Calculated properties

GW (G0W0 from r2SCAN) run on CsScCdBr6 (P312), on the lattice of CsScCdCl6 finished: computed E_g^dir = 5.812 eV
r2SCAN run on Ti2IrAg (#123) (remark: without LO-TO splitting) finished: highest phonon wavenumber at q = 0 (without LO–TO splitting) = 287 cm⁻¹
rSCAN run on Ru3As2 (#164), on the lattice of Ru3P2 finished: mean density of states in a window of roughly ±0.2 eV centred on E_F = 0.466 states/eV per atom
HSE06 run on CuAl3P2Se2 (P-4m2) finished: computed bandgap = 1.92 eV